DFT results

Crystal	Space group	System	Method	Remark	Surface formation energy [J m-2]
CrGaO₃(011̄2)	R3c, no. 161	-	r²SCAN	may be polar	1.62
Cu2HgTiSe4	I-42m	(001) surface	r²SCAN	-	0.18